| crystal | space group | system | expt. | theory | remark | result |
|---|---|---|---|---|---|---|
| Pd3NiGeSi3 | Pm | - | - | LDA | - | density of states within about 0.2 eV of the Fermi level 0.289 states/eV per atom |
| HfVO4 | Cmmm, no. 65 | +2.25% strain applied along the [001] axis | - | PBE | - | density of states within about 0.2 eV of the Fermi level 0.447 states/eV per atom; spin polarisation near the Fermi level 99.99 %; largest spin moment on one atom 1.000 μB; energy relative to the unstrained cell 4.635 meV/atom; uniaxial stress, positive in tension 6.002 GPa |
| Cu3Au-type PtNi3 | - | P = 6 GPa | - | PBEsol | - | density of states within about 0.2 eV of the Fermi level 1.599 states/eV per atom; spin polarisation near the Fermi level -66.34 %; largest spin moment on one atom 0.700 μB |
| Pb2TiNbO6 | P4/mmm, no. 123 | - | - | AM05 | - | density of states within about 0.2 eV of the Fermi level 0.233 states/eV per atom |
| NbMoN2 | P63/mmc | +3% biaxial strain in the (0001) plane, other dimensions held | - | RPBE | - | density of states within about 0.2 eV of the Fermi level 0.379 states/eV per atom |
| Fe6Co | C2/m, no. 12 | - | - | PBE | - | density of states within about 0.2 eV of the Fermi level 0.750 states/eV per atom; spin polarisation near the Fermi level 22.84 %; largest spin moment on one atom 2.472 μB |
| AlAg | R-3m, no. 166 | - | - | PBEsol | - | density of states within about 0.2 eV of the Fermi level 0.333 states/eV per atom; mean Fermi velocity 9.796 10⁵ m/s; Drude plasma energy (mean over directions) 8.102 eV; Drude plasma energy (in the basal plane) 8.554 eV; Drude plasma energy (along c) 7.111 eV; resistivity times mean free path, ρλ (mean over directions) 8.431 10⁻¹⁶ Ω m² |
| Li2SrGa2 | I4/mmm, no. 139 | - | - | LDA | - | density of states within about 0.2 eV of the Fermi level 0.315 states/eV per atom |
| MnZn3 | P63/mmc | +2% uniaxial strain along [1-100], other dimensions held | unstrained MnZn3 (α): ordered moment 2.5 μB (for Mn, neutron diffraction) | PBEsol | - | density of states within about 0.2 eV of the Fermi level 0.431 states/eV per atom; spin polarisation near the Fermi level -20.37 %; largest spin moment on one atom 3.080 μB; energy relative to the unstrained cell 2.460 meV/atom; uniaxial stress, positive in tension 2.956 GPa |
| InCu2 | P6/mmm, no. 191 | - | - | PBE+SOC | - | density of states within about 0.2 eV of the Fermi level 0.223 states/eV per atom; mean Fermi velocity 11.06 10⁵ m/s |
| Ba2ZrTaO6 | P4/mmm, no. 123 | - | - | PBE | - | density of states within about 0.2 eV of the Fermi level 0.199 states/eV per atom; shear modulus (Hill average) 89.95 GPa; Young's modulus (Hill average) 227.6 GPa; elastic constant C11 316.2 GPa; elastic constant C12 87.47 GPa; elastic constant C13 84.88 GPa |
| romarchite (SnO) | - | under biaxial strain of -1.2% in the (001) plane | - | WC | - | density of states within about 0.2 eV of the Fermi level 0.058 states/eV per atom |
| BaZrSe3 | P63/mmc, no. 194 | in the unit cell of BaZrS3 | - | PBEsol | - | density of states within about 0.2 eV of the Fermi level 0.266 states/eV per atom |
| La2MnAlO6 | P4/mmm, no. 123 | P = 8 GPa | - | PBE | doubtful: the average over energy may be far from the value at the Fermi level itself, and can even change the other way | density of states within about 0.2 eV of the Fermi level 0.195 states/eV per atom; spin polarisation near the Fermi level -42.63 % |
| ZrTaPtZn | P4mm, no. 99 | - | - | PW91+SOC | - | density of states within about 0.2 eV of the Fermi level 0.907 states/eV per atom; mean Fermi velocity 3.515 10⁵ m/s |
| GaAl2 | I4/mmm | - | - | PBE | doubtful: the k-mesh, or the interpolation on it, may be too coarse | density of states within about 0.2 eV of the Fermi level 0.348 states/eV per atom; mean Fermi velocity 13.27 10⁵ m/s |
| TaWSe4 | P-6m2, no. 187 | - | - | rev-vdW-DF2 | - | density of states within about 0.2 eV of the Fermi level 0.440 states/eV per atom |
| La2PdNiGa4 | Amm2, no. 38 | -0.5% strain applied along the [010] axis | - | revPBE | - | density of states within about 0.2 eV of the Fermi level 0.682 states/eV per atom; energy relative to the unstrained cell 0.146 meV/atom; uniaxial stress, positive in tension -0.608 GPa |
| WAl | Cmcm, no. 63 | - | - | PBEsol | - | density of states within about 0.2 eV of the Fermi level 0.619 states/eV per atom; mean Fermi velocity 3.921 10⁵ m/s |
| Ru2NiGe2Si | P3m1 | at 12 GPa | - | r²SCAN | - | density of states within about 0.2 eV of the Fermi level 0.907 states/eV per atom |
| FeCoB2 | P21/m, no. 11 | +1.5% strain applied along the [001] axis | - | revPBE | - | density of states within about 0.2 eV of the Fermi level 0.632 states/eV per atom; spin polarisation near the Fermi level -66.04 %; largest spin moment on one atom 1.100 μB |
| WNiSi4 | R-3m, no. 166 | P = 2.5 GPa | - | PBEsol | doubtful | density of states within about 0.2 eV of the Fermi level 0.197 states/eV per atom |
| ZrTi4N5 | Immm | at 6 GPa | - | PBE | - | density of states within about 0.2 eV of the Fermi level 0.389 states/eV per atom |
| CoCuAl6 | P-6m2, no. 187 | - | - | PBE | - | density of states within about 0.2 eV of the Fermi level 0.373 states/eV per atom |